With rev-vdW-DF2, we obtain for the reaction H2* + Br* → HBr* + H* on Al-terminated D023-ZrAl3(110) (remark: the saddle has no imaginary mode on a rigid slab) a H···H distance in the TS, breaking bond of 1.73 Å, a r(H···Br) of the newly forming bond in the transition structure of 1.47 Å, a Bader charge on the adsorbate in the transition state (net) of -0.82 e and a zero-point energy contribution to the forward activation barrier of -0.01 eV.
Calculations on CH$_{3}$N(CH$_{2}$)CHCH(O)N(CH$_{3}$)CH$_{3}$* → CH$_{3}$N(CH)CHCH(O)N(CH$_{3}$)CH$_{3}$* + H* on Co(0001) with r²SCAN+rVV10//rev-vdW-DF2 (remark: not checked against measurements) yield a reaction energy with each species adsorbed separately of -0.25 eV.
Calculations on a Cl atom (bonded to Mo) of intact adsorbed MoO2Cl2 on unfunctionalized (0001) face of hexagonal La$_{2}$O$_{3}$ (at a coverage of 0.83/nm²) with HSE06 ΔSCF on r²SCAN+rVV10 geometries (remark: not checked against measurements; a little less sure, as it converged slowly) yield a Cl 2p3/2 binding energy shift relative to Cl bonded to Mo in gas-phase MoO$_{2}$Cl$_{2}$ of -3.55 eV.
Calculations on a short-circuited metal-insulator-metal stack (metal: W(110), insulator: wurtzite Al$_{0.67}$Sc$_{0.33}$N(0001)) (8 cation planes thick, ordered alloy with zigzag chains of the rarer cation, bcc W strained to fit the film, abrupt single-domain model, with 1 N added for each outermost cation at its top interface, polarized toward the top interface) with r²SCAN+rVV10 (remark: not checked against measurements) yield a normal component of the zero-field polarization for the geometry of the film's central layers, measured from the centrosymmetric layered hexagonal structure of 111.3 μC/cm2, an electric displacement field (D) at the film midplane of 113.9 μC/cm2, a mid-film ε$_{⊥}$ (vs. bulk clamped to the film's in-plane lattice) of 0.6 % and a bulk ⟨Δz⟩ (mean out-of-plane polar cation–anion offset) of 0.50 Å.
With HISS, we obtain for the H-decorated V_O near the interface between the (001) face of monoclinic HfO$_{2}$ and amorphous SiO$_{2}$ (z = 2.0 Å into amorphous SiO$_{2}$, with z = 0 at interface 1) (remark: one site in one model; the passivant doesn't stay bonded at the defect; includes a wider rearrangement of the stack; not checked against measurements) an energy required to remove the H atom to a free neutral atom at fixed defect charge +2 of 0.41 eV, a binding energy (positive if bound) relative to a free H atom (Fermi level at the VBM of monoclinic HfO2) of 6.04 eV and a binding energy (positive if bound) relative to a free H atom (Fermi level at mid-gap of monoclinic HfO2) of 2.78 eV.
Calculations on Nb$_{Si}$ in zinc-blende SiGe (No. 216) (an ordered alloy, charge 0, spin 1/2, about D2d symmetry, nucleus: Nb with 4 Ge at 2.54 Å, part of the defect and with the most spin) with r²SCAN on HSE06 geometries yield a local spin population from Voronoi analysis of 0.855 electrons.
With r2SCAN, we obtain for Ni_Si at the vacancy-type Frank partial in Si (silicon) (No. 227) (Burgers vector 1/3⟨111⟩, line along ⟨110⟩, fault plane (111), core structure: 5/7 ring, with every atom fourfold, one defect per 15.4 Å of line) a nearest-neighbour distance of Ni in the bulk, charge state -1 of 2.25 Å, a q_Löwdin(Ni), bulk, defect charge -1 of 0.61 e and a local magnetic moment of Ni in the bulk host, charge state -1 (Hirshfeld partitioning) of 1.00 μB.
Calculations on the C$_{O}$-Ga$_{Zr}$ associate in monoclinic zirconia (charge 0, spin 1/2, on the O site with 3 Zr at a mean 2.09 Å, about C1 symmetry, nucleus: O with 3 Zr at 2.03 to 2.18 Å, 2.98 Å from the atom with the most spin) with r²SCAN on HSE06 geometries (remark: this charge is never the stable one) yield a ¹⁷O NQCC of 0.53 MHz and a local spin population from Voronoi analysis of 0.020 electrons.
With HSE06 on r²SCAN geometries, we obtain for an O atom (bonded to 1 In and 3 Zn; 2.81 Å from the defect) at interstitial H (charge +1; as a hydroxyl; nearest metals In at 2.4 Å, Zn at 2.4 Å, Zn at 2.5 Å, Zn at 2.6 Å and Zn at 2.7 Å) in amorphous oxide with a metal composition of In:Ga:Zn = 2:1:3 (remark: such values missed their lab check; a learned potential made the glass) a ¹⁷O NMR quadrupolar coupling parameter C_Q of 3.25 MHz.
Calculations on the reaction O-WF5* + MeOH → O-WF4(OMe)* + HF (co-reactant's ligand exchange; following O-H* + WF6 → O-WF5* + HF; the grafted W is bonded to one O of the surface) on low-cristobalite SiO$_{2}$(101) carrying 4.9 single (Q³) SiOH groups per 100 Å² (cell area 1.63 nm²) with r²SCAN+rVV10 yield a highest occupied level of the slab relative to the vacuum level after the reaction and removal of any gaseous product of -8.11 eV, a lowest unoccupied energy level of the product slab with respect to vacuum, without any gaseous by-product of -4.26 eV and a difference in surface-normal dipole per cell, reacted surface without any gaseous product minus the step's starting surface (positive towards the vacuum) of 0.31 e Å.
Calculations on Al on Si's site next to Cl on C's site in 4H-SiC (P63mc) (4H polytype, charge +1, spin 1/2, on the hexagonal site of C and the hexagonal site of Si, about Cs symmetry, nucleus: Si with 3 C at 1.83 Å, 1 Cl at 2.48 Å and 3 Si at 2.62 to 2.64 Å, with the most spin) with PBEsol on HSE06 geometries (remark: the isotropic part lacks core polarization) yield an isotropic ²⁹Si hyperfine parameter A$_{iso}$ of -82.8 MHz and an anisotropic ²⁹Si hyperfine constant b (A∥ = a + 2b) of -35.8 MHz.
Calculations on one gold atom adsorbed on a 1T-phase SnS$_{2}$ monolayer with r²SCAN+rVV10 (remark: may depend on the cell and k-mesh) yield a shortest distance to an S atom at the transition state of the lowest-barrier hop of 2.34 Å, a height above the topmost atom of the clean surface at the saddle point of the lowest-barrier hop of 1.24 Å, a net atomic charge from Bader analysis at the saddle of the easiest hop of 0.20 e and an adatom spin moment magnitude (Hirshfeld) at the lowest-barrier hopping saddle point of 0.00 μB.
Calculations on intact adsorbed N2O on OH-terminated m-HfO$_{2}$(001) (7.6 bridging OH nm⁻²) (at a coverage of 0.95/nm²) with r²SCAN on r²SCAN+rVV10 geometries yield an adsorption-induced vacuum level shift ΔE$_{vac}$ (relative to the surface without adsorbate) of -0.31 eV.
Calculations on the reaction Hf-N-H* + TiCl4 → Hf-N-TiCl3* + HCl (next cycle's ligand exchange; following N-H* + HfCl4 → N-HfCl3* + HCl and then N-HfCl3* + NH3 → N-HfCl2(NH2)* + HCl and then N-HfCl2(NH2)* + NH3 → N-HfCl(NH2)2* + HCl and then N-HfCl(NH2)2* + NH3 → N-Hf(NH2)3* + HCl; the grafted Hf is bonded to one N and two NH2 of the surface) on β-Si$_{3}$N$_{4}$(0001) surface with 6.0 NH$_{2}$/nm² and 6.0 NH/nm² (1.50 nm² supercell) with rev-vdW-DF2//r²SCAN+rVV10 (remark: r2SCAN+rVV10 missed its lab check on barriers; a higher saddle may lie on the way; a lower path may exist; the saddle covers only a later part of the step; the saddle covers only part of the step; the saddle may be that of another motion) yield a backward barrier from the adsorbed products of 0.81 eV.
Calculations on gaseous TaHCl3 (name: trichlorohydridotantalum) with binary-encounter-Bethe (BEB) theory on G0W0 levels//ωB97X-D3(BJ) (remark: not checked against measurements) yield a maximum of the total ionization cross section σ$_{ion}$(E) for electron collisions of 15.4 Å² and an electron energy E$_{max}$ at peak ionization cross section of 68 eV.
With DLPNO-CCSD(T)/CBS//B3LYP-D4 plus ωB97M-V/SMD solvation, we obtain for the aqueous cleavage of the Si-H bond of SiH2(CH3)-H (a cluster model of hydrogen-rich SiC or SiCO) by F⁻ (with 3 extra explicit water molecules and 1 M etchant, via an associative route other than the lowest route identified) (remark: this method missed its lab check; rough, as a constrained structure stands in for a saddle) a ΔG‡(25 °C, largest rise from reactants or any earlier minimum) of 120.6 kJ mol⁻¹.
With PBEsol on HSE06 geometries, we obtain for Sc$_{Hf}$ in HfZrO$_{4}$ (HZO) (No. 7) (polar orthorhombic phase, Hf and Zr in alternate (001) planes, charge +1, spin 1, about C1 symmetry, nucleus: Zr with 7 O at 2.10 to 2.24 Å, 2.16 Å from the atom with the most spin) (remark: a lower, rearranged state exists) a C$_{Q}$(⁹¹Zr) of 12.8 MHz and a local spin population from Voronoi analysis of -0.013 electrons.
Calculations on the reaction acac* → CH3C(CH)O* + CH3CO* on Ir(100) (acac: acetylacetonate) with harmonic transition-state theory on rev-vdW-DF2 (remark: this method missed its lab check on barriers) yield a log10 of the forward rate coefficient in s⁻¹ at 200 °C of 9.0, a log10 of the forward rate coefficient in s⁻¹ at 300 °C of 9.8, a log10 of the forward rate coefficient in s⁻¹ at 400 °C of 10.3 and a log10 of the reverse rate constant in s⁻¹ at 300 °C, per site at unit coverages of 2.4.
With r²SCAN+rVV10, we obtain for CF$_{2}$ on MgO(111) after fluorination, bearing 13.1 bridging F per square nanometre (molecular adsorbate, areal density 1.09 nm⁻²) a Bader net charge on the adsorbed molecule or its fragments of 0.00 e and an adsorbate-induced shift of the vacuum level of -0.03 eV.
With r2SCAN, we obtain for an O atom (bonded to 4 In; to 3 In without the defect; 3.34 Å from the defect) at an O vacancy (charge +2; the missing O was bonded to 3 In and 1 Zn; nearest metals Zn at 2.1 Å, In at 2.4 Å, In at 2.5 Å, In at 2.6 Å and In at 3.1 Å) in a-InZnO (In:Zn = 5:1) (remark: such values missed their lab check; a learned potential made the glass) a ¹⁷O NMR quadrupolar coupling parameter C_Q of 1.87 MHz and an asymmetry parameter η of the electric field gradient tensor of 0.70.
Calculations on the reaction GaCl3(g) → GaCl2* + Cl* (dissociative adsorption; GaCl2 goes to the As atom and Cl to the In atom) at a threefold atom at the trench's edge and the dimer atom that it bears (bare In and bare As) on clean InAs(001)-(2×4)β2 (2.96 nm² supercell) with r²SCAN+rVV10 (remark: not checked against measurements) yield an adsorption energy before reaction, E(adsorbed) − E(separated) of -1.76 eV and a product energy referenced to the separated reactants of -1.16 eV.
Calculations on SiMe4 adsorbed on bare In0.5Ga0.5As(110) (molecular adsorbate, areal density 0.69 nm⁻²) with rev-vdW-DF2//r²SCAN+rVV10 (remark: the same calculation in r2SCAN+rVV10 missed its lab check; the alloy is an ordered stand-in) yield an E$_{slab}$+ads − E$_{slab}$ − E$_{ads}$,free of -0.40 eV.
With HSE06, we obtain for the Ti$_{Al}$-Zr$_{Al}$ associate in wurtzite aluminum nitride (No. 186) (charge -1, spin 1/2, about Cs symmetry, nucleus: Al with 4 N at 1.80 to 1.91 Å, 3.19 Å from the atom with the most spin, mean of 2 alike) (remark: the ground state is unsure; the isotropic part lacks core polarization) an aluminum-27 A-tensor principal value closest to zero of 21.1 MHz, an intermediate-magnitude principal component of A(²⁷Al) of 21.4 MHz and a largest-magnitude principal value of the ²⁷Al hyperfine tensor of 25.6 MHz.
With ωB97M-V//ωB97X-D3(BJ), we obtain for the gas-phase dissociative electron attachment e⁻ + BMe2(acac) → BMe(acac) + CH3⁻ (acac: acetylacetonato) (remark: not checked against measurements) a thermodynamic energy threshold E$_{thr}$ at 0 K of 2.25 eV.
Calculations on an In atom (neighbours O at 2.07, 2.12, 2.17, 2.20 and 2.22 Å; nearest metal Zn at 2.89 Å; 3.71 Å from the defect) at an O vacancy holding one H (charge 0; as H on metal; the missing O was bonded to 3 In; nearest metals In at 1.8 Å, In at 2.0 Å, In at 2.2 Å, Zn at 3.1 Å and Zn at 3.3 Å) in low-density a-InGaZnO$_{4}$ model with ρ = 4.75 g·cm⁻³ with r2SCAN (remark: not checked against measurements; a learned potential made the glass; it may ionize in a larger cell; this method's Ga and In couplings were 30 to 70% too small in two measured radicals; the isotropic part lacks core polarization; this form is never the stable one in HSE06) yield an A$_{iso}$(¹¹⁵In) of 46.4 MHz, a smallest-magnitude principal value of the ¹¹⁵In hyperfine tensor of 45.7 MHz, a ¹¹⁵In HFCC (intermediate-magnitude principal component) of 45.9 MHz and a ¹¹⁵In hyperfine coupling tensor principal component (largest in magnitude) of 47.5 MHz.
Calculations on the aqueous cleavage of the Si-O bond of Si(CH3)(OH)2-OSiH3 (a cluster model of a low-k organosilicate) by HF with H3PO4 (3 further explicit waters, etchant at 1 mol/L, its parts already together, associative path) with ωB97M-V/SMD//B3LYP-D4 (remark: this method missed its lab check) yield a complexation free energy at 25 °C (reactant complex minus separated reactants) of 23.5 kJ mol⁻¹.
With r2SCAN, we obtain for fluorine on the nitrogen site near the interface of Si$_{3}$N$_{4}$ on polar-face GaN (interface 1 (Si$_{3}$N$_{4}$ on Ga-polar GaN(0001)), 6.1 Å into the GaN) (remark: one site in one model; a metastable level in HSE06; the same calculation in HSE06 missed its lab check) a defect transition level (+2/+1) above E$_{V}$ of GaN of 2.28 eV and a defect transition level (+1/0) above E$_{V}$ of GaN of 1.76 eV.
Calculations on planar-constrained hexagonal h-GaN with 16.7% of the cations replaced by Mg and 16.7% by Ti (Ga$_{32}$Mg$_{8}$Ti$_{8}$N$_{48}$ SQS supercell, one configuration, coherent with wurtzite (0001) at -2% biaxial strain) with r²SCAN+rVV10 (remark: not checked against measurements) yield a cell parameter a of 3.164 Å and a c-axis lattice constant of 5.050 Å.
With CCSD(T)//ωB97X-D3(BJ), we obtain for the gas-phase ligand-exchange reaction SiH$_{2}$I$_{2}$ + Ga(CH$_{3}$)$_{3}$ → SiHI$_{2}$CH$_{3}$ + GaH(CH$_{3}$)$_{2}$ (remark: not checked against measurements) an enthalpy of reaction at 298 K of -20.1 kJ mol⁻¹.
With PBEsol on rescaled r²SCAN geometries, we obtain for an additional B atom in a-Ti$_{35}$Al$_{15}$N$_{50}$ (in one cell, at the most stable site, with nearby atoms N 1.44, N 1.46, N 1.53, Ti 2.39, Al 2.41 Å away, without zero-point energy) (remark: not checked against measurements; the glass itself settled at a site, which makes this unsure; a most stable site has a host atom moved to another place, and a lower one may have been missed; a learned potential made the glass) an E$_{sol}$ per atom at the most stable site, α-rhombohedral B reference of -1.48 eV.
With binary-encounter-Bethe (BEB) theory on G0W0 levels//ωB97X-D3(BJ), we obtain for gaseous MoCl(NCMe)2 (name: bis(acetonitrile)chloromolybdenum) (remark: not checked against measurements) an electron-impact TICS at 50 eV of 21.2 Å², an electron-impact TICS at 70 eV of 22.4 Å², an electron-impact TICS at 100 eV of 21.8 Å², an electron-impact TICS at 200 eV of 17.4 Å², an electron-impact TICS at 500 eV of 10.2 Å² and an electron-impact TICS at 1000 eV of 6.19 Å².
Calculations on an O atom (bonded to 3 In at 2.10 to 2.22 Å) in amorphous oxide with a metal composition of In:Ga:Zn = 3:2:1 (pristine, quenched model 8) with r²SCAN with semicore states (remark: such values missed their lab check; a learned potential made the glass) yield a ¹⁷O NMR quadrupolar coupling parameter C_Q of -4.69 MHz.